Simulation summary

With r²SCAN, we obtain for interstitial niobium (Nb_i) diffusion in TiSi2 (Cmcm, no. 63) (axes a < c < b) a Bader charge of Nb (in the lowest state) of 0.95 e, a magnetic moment of Nb (in the lowest state) of 0 μB, a relaxation volume (in the lowest state) of 33.1 Å³, a shortest Nb-Si distance (in the lowest state) of 2.57 Å and a shortest Nb-Ti distance (in the lowest state) of 2.82 Å. With r²SCAN, we obtain for an interstitial niobium atom (Nb_i) in HfN (Fm-3m, no. 225) a Bader charge of Nb of 0.62 e, a magnetic moment of Nb of 0 μB, a relaxation volume of 28.3 Å³, a shortest Nb-N distance of 2.06 Å and a shortest Nb-Hf distance of 2.25 Å.